Simulation summary

[DFT (r2SCAN)] Ba2LaO3 in Immm, No. 71: mean on site force constant (Ba) = 95 N/m, mean on site force constant (La) = 126 N/m, mean on site force constant (O) = 64 N/m
[DFT (r2SCAN)] A-type Y2O3 in P-3m1: mean on site force constant (Y) = 248 N/m, mean on site force constant (O) = 168 N/m
[DFT (r2SCAN)] NaEr(SO4)2 in P21/m: mean on site force constant (Na) = 45 N/m, mean on site force constant (Er) = 240 N/m, mean on site force constant (S) = 1267 N/m, mean on site force constant (O) = 374 N/m
[r2SCAN+rVV10] copper tantalum telluride in P-43m, No. 215: mean on site force constant (Cu) = 80 N/m, mean on site force constant (Ta) = 285 N/m, mean on site force constant (Te) = 142 N/m
[r2SCAN+rVV10] P4Sr5 in Cmce, No. 64: mean on site force constant (Sr) = 75 N/m, mean on site force constant (P) = 89 N/m
[r2SCAN+rVV10] AlLa3S6 in Cmc21, No. 36: mean on site force constant (La) = 126 N/m, mean on site force constant (Al) = 199 N/m, mean on site force constant (S) = 110 N/m
[DFT (r2SCAN)] BaN3Ni in C2/m, No. 12: mean on site force constant (Ba) = 87 N/m, mean on site force constant (Ni) = 351 N/m, mean on site force constant (N) = 475 N/m
[DFT (r2SCAN)] LaCuOS in P4/nmm: mean on site force constant (La) = 192 N/m, mean on site force constant (Cu) = 34 N/m, mean on site force constant (O) = 150 N/m, mean on site force constant (S) = 95 N/m
[DFT (r2SCAN)] Ag2F8Ru in C2/m, No. 12: mean on site force constant (Ag) = 112 N/m, mean on site force constant (Ru) = 809 N/m, mean on site force constant (F) = 126 N/m
[DFT (r2SCAN)] Zr5Pt3 in P63/mcm: mean on site force constant (Zr) = 116 N/m, mean on site force constant (Pt) = 89 N/m
[DFT (r2SCAN)] CdO6Sr2U in P21/c, No. 14: mean on site force constant (Sr) = 106 N/m, mean on site force constant (Cd) = 134 N/m, mean on site force constant (U) = 674 N/m, mean on site force constant (O) = 142 N/m
[r2SCAN+rVV10] Cs2Te5 in Cmcm, No. 63: mean on site force constant (Cs) = 26 N/m, mean on site force constant (Te) = 66 N/m
[DFT (r2SCAN)] ScFe6Sn6 in P6/mmm: mean on site force constant (Sc) = 82 N/m, mean on site force constant (Fe) = 121 N/m, mean on site force constant (Sn) = 136 N/m
[r2SCAN+U] In2O6VZn in P1, No. 1: mean on site force constant (Zn) = 149 N/m, mean on site force constant (In) = 264 N/m, mean on site force constant (V) = 386 N/m, mean on site force constant (O) = 200 N/m
[DFT (r2SCAN)] strontium nitride hydride in R-3m, No. 166: mean on site force constant (Sr) = 100 N/m, mean on site force constant (N) = 97 N/m, mean on site force constant (H) = 23 N/m
[r2SCAN+rVV10] copper(II) fluorosulfate in P-1, No. 2: mean on site force constant (Cu) = 194 N/m, mean on site force constant (S) = 1276 N/m, mean on site force constant (O) = 405 N/m, mean on site force constant (F) = 225 N/m